Sr2AgAuO4 (C2/m) was studied in MACE-MPA-0 (machine-learned potential), where its volume equals 16 Å³/atom.